Calculated properties

According to binary-encounter-Bethe (BEB) theory on G0W0 levels//ωB97X-D3(BJ), gaseous AlCl2(NHMe) (name: dichloro(methylamido)aluminium) (remark: this method missed its lab check) has a peak total electron-impact ionisation cross-section of 14.8 Å².

According to binary-encounter-Bethe (BEB) theory on G0W0 levels//ωB97X-D3(BJ), gaseous Hf(MeCp)Me (name: methyl(methylcyclopentadienyl)hafnium) (remark: not checked against measurements; spin-contaminated) has a peak total electron-impact ionisation cross-section of 25.0 Å² and an electron energy at the ionization cross section maximum of 65 eV.

At the binary-encounter-Bethe (BEB) theory on Hartree-Fock orbitals with an ωB97M-V threshold level, gaseous SnMe2Et (name: ethyldimethyltin) (remark: this method missed its lab check) shows a peak total electron-impact ionisation cross-section of 16.0 Å².

At the binary-encounter-Bethe (BEB) theory on G0W0 levels//ωB97X-D3(BJ) level, gaseous InMe(PH3) (name: methyl(phosphine)indium) (remark: this method missed its lab check) shows a peak total electron-impact ionisation cross-section of 13.8 Å².

According to binary-encounter-Bethe (BEB) theory on Hartree-Fock orbitals with an ωB97M-V threshold, gaseous AlCl(NH3) (name: amminechloroaluminium) (remark: this method missed its lab check) has a peak total electron-impact ionisation cross-section of 10.1 Å².

At the binary-encounter-Bethe (BEB) theory on Hartree-Fock orbitals with an ωB97M-V threshold level, gaseous SiMe(NH2) (name: amido(methyl)silicon) (remark: this method missed its lab check) shows a peak total electron-impact ionisation cross-section of 9.17 Å².

At the binary-encounter-Bethe (BEB) theory on G0W0 levels//ωB97X-D3(BJ) level, gaseous Ga(NEtMe)2 (name: bis(ethylmethylamido)gallium) (remark: this method missed its lab check) shows a peak total electron-impact ionisation cross-section of 26.8 Å².

According to binary-encounter-Bethe (BEB) theory on Hartree-Fock orbitals with an ωB97M-V threshold, gaseous SbCl3(NMe3) (name: trichloro(trimethylamine)antimony) (remark: this method missed its lab check) has a peak total electron-impact ionisation cross-section of 23.3 Å².

At the binary-encounter-Bethe (BEB) theory on Hartree-Fock orbitals with an ωB97M-V threshold level, gaseous GaMe2(NHMe) (name: dimethyl(methylamido)gallium) (remark: this method missed its lab check) shows a peak total electron-impact ionisation cross-section of 14.3 Å².

According to binary-encounter-Bethe (BEB) theory on G0W0 levels//ωB97X-D3(BJ), gaseous TeCl(NiPr2) (name: chloro(diisopropylamido)tellurium) (remark: this method missed its lab check) has a peak total electron-impact ionisation cross-section of 29.0 Å².

At the binary-encounter-Bethe (BEB) theory on G0W0 levels//ωB97X-D3(BJ) level, gaseous Cu(acac)(PF3) (name: (acetylacetonato)(trifluorophosphine)copper) (remark: not checked against measurements) shows a peak total electron-impact ionisation cross-section of 24.9 Å² and an electron energy at the ionization cross section maximum of 95 eV.

At the binary-encounter-Bethe (BEB) theory on G0W0 levels//ωB97X-D3(BJ) level, gaseous HfCl4(NH3) (name: amminetetrachlorohafnium) (remark: not checked against measurements) shows a peak total electron-impact ionisation cross-section of 20.9 Å² and an electron energy at the ionization cross section maximum of 70 eV.

At the binary-encounter-Bethe (BEB) theory on G0W0 levels//ωB97X-D3(BJ) level, gaseous InH2(OSiMe3) (name: dihydrido(trimethylsiloxo)indium) (remark: this method missed its lab check) shows a peak total electron-impact ionisation cross-section of 19.9 Å².

At the binary-encounter-Bethe (BEB) theory on G0W0 levels//ωB97X-D3(BJ) level, gaseous GeCl2(OtBu) (name: (tert-butoxo)dichlorogermanium) (remark: this method missed its lab check) shows a peak total electron-impact ionisation cross-section of 23.0 Å².

According to binary-encounter-Bethe (BEB) theory on G0W0 levels//ωB97X-D3(BJ), gaseous RhCl(CO)2 (name: dicarbonylchlororhodium) (remark: not checked against measurements) has a peak total electron-impact ionisation cross-section of 15.1 Å² and an electron energy at the ionization cross section maximum of 82 eV.

At the binary-encounter-Bethe (BEB) theory on Hartree-Fock orbitals with an ωB97M-V threshold level, gaseous GaH3(OMe2) (name: (dimethyl ether)trihydridogallium) (remark: this method missed its lab check) shows a peak total electron-impact ionisation cross-section of 11.3 Å².

According to binary-encounter-Bethe (BEB) theory on G0W0 levels//ωB97X-D3(BJ), gaseous MoCl2I (name: dichloroiodomolybdenum) (remark: not checked against measurements) has a peak total electron-impact ionisation cross-section of 17.4 Å² and an electron energy at the ionization cross section maximum of 64 eV.

According to binary-encounter-Bethe (BEB) theory on G0W0 levels//ωB97X-D3(BJ), gaseous Ru(CO)(PMe3) (name: carbonyl(trimethylphosphine)ruthenium) (remark: not checked against measurements; a ground state's spin is unsure) has a peak total electron-impact ionisation cross-section of 26.5 Å² and an electron energy at the ionization cross section maximum of 68 eV.

According to binary-encounter-Bethe (BEB) theory on G0W0 levels//ωB97X-D3(BJ), gaseous BH2Ph (name: phenylborane) (remark: this method missed its lab check) has a peak total electron-impact ionisation cross-section of 16.6 Å².

According to binary-encounter-Bethe (BEB) theory on G0W0 levels//ωB97X-D3(BJ), gaseous LaCl3(NCMe) (name: (acetonitrile)trichlorolanthanum) (remark: not checked against measurements) has a peak total electron-impact ionisation cross-section of 22.7 Å² and an electron energy at the ionization cross section maximum of 68 eV.

According to binary-encounter-Bethe (BEB) theory on G0W0 levels//ωB97X-D3(BJ), gaseous Mg(tBu)2 (name: bis(tert-butyl)magnesium) (remark: this method missed its lab check) has a peak total electron-impact ionisation cross-section of 28.1 Å².

At the binary-encounter-Bethe (BEB) theory on G0W0 levels//ωB97X-D3(BJ) level, gaseous Bi(SiH3)3 (name: tris(silyl)bismuth) (remark: this method missed its lab check) shows a peak total electron-impact ionisation cross-section of 20.0 Å².

At the binary-encounter-Bethe (BEB) theory on G0W0 levels//ωB97X-D3(BJ) level, gaseous CCl3Br (name: bromotrichloromethane) (remark: this method missed its lab check) shows a peak total electron-impact ionisation cross-section of 15.9 Å².

According to binary-encounter-Bethe (BEB) theory on G0W0 levels//ωB97X-D3(BJ), gaseous TeHCl (name: chlorohydridotellurium) (remark: this method missed its lab check) has a peak total electron-impact ionisation cross-section of 9.41 Å².

According to binary-encounter-Bethe (BEB) theory on G0W0 levels//ωB97X-D3(BJ), gaseous As(tBu)Cl2 (name: (tert-butyl)dichloroarsine) (remark: this method missed its lab check) has a peak total electron-impact ionisation cross-section of 22.4 Å².

According to binary-encounter-Bethe (BEB) theory on G0W0 levels//ωB97X-D3(BJ), gaseous SbH(tBu)2 (name: bis(tert-butyl)hydridoantimony) (remark: this method missed its lab check) has a peak total electron-impact ionisation cross-section of 29.5 Å².

According to binary-encounter-Bethe (BEB) theory on G0W0 levels//ωB97X-D3(BJ), gaseous SnCl2(OEt) (name: dichloro(ethoxo)tin) (remark: this method missed its lab check) has a peak total electron-impact ionisation cross-section of 18.1 Å².

At the binary-encounter-Bethe (BEB) theory on G0W0 levels//ωB97X-D3(BJ) level, gaseous SH(OMe) (name: hydrido(methoxo)sulfur) (remark: this method missed its lab check) shows a peak total electron-impact ionisation cross-section of 8.74 Å².

At the binary-encounter-Bethe (BEB) theory on G0W0 levels//ωB97X-D3(BJ) level, gaseous Ru(allyl)I(CO) (name: (allyl)(carbonyl)iodoruthenium) (remark: not checked against measurements) shows a peak total electron-impact ionisation cross-section of 22.6 Å² and an electron energy at the ionization cross section maximum of 70 eV.